amorphous Al$_{2}$O$_{3}$/bixbyite In$_{2}$O$_{3}$(001) heterostructure containing a near-interface Sn_In center with extra H, 0.9 Å away from interface 1, within the bixbyite In$_{2}$O$_{3}$; HISS (remark: one site in one model; not checked against measurements); binding energy (positive if bound) relative to a free H atom (Fermi level at the VBM of bixbyite In2O3) 5.74 eV; binding energy (positive if bound) relative to a free H atom (Fermi level at mid-gap of bixbyite In2O3) 3.97 eV; binding energy (positive if bound) relative to a free H atom (Fermi level at the CBM of bixbyite In2O3) 2.19 eV
amorphous SiO2 between W(110) electrodes with 1.8 more O per nm², Si atom (bonded to 4 O at 1.60 to 1.62 Å; 4.6 Å into the amorphous SiO2 from the electrode's outer plane) in a stack; PBEsol ΔSCF on r2SCAN geometries (remark: atoms' shifts narrowly missed their lab check; one small model of the interface; the stack has a lower, rebuilt form; the oxide's binding energies are probably too high); core-level Si 2p binding energy (from the Fermi level, calibrated to one measured line) 103.23 eV
Cl substitutionals on Ti sites at the (101) TB in C54 TiSi$_{2}$, solute loading 1.24 atoms nm⁻², a the shortest axis, c the longest; DFT (PBEsol) (remark: not checked against measurements); segregation energy from the same sort of site in bulk TiSi2 (negative if bound) (most stable site) -0.34 eV
Ti$_{3}$AlC(001)/monoclinic HfO$_{2}$(001)/Ti$_{3}$AlC(001), O atom (bonded to 4 Hf at 2.06 to 2.33 Å; 3.9 Å into the monoclinic HfO2(001) from the electrode's outer plane) in a stack; DFT (r2SCAN) (remark: one small model of the interface; the stack's own moments are left out); Bader charge of O (ground state) -1.39 e; gain of electrons on the atom with a core hole (in the bands within about 1 eV of the Fermi level) 0.00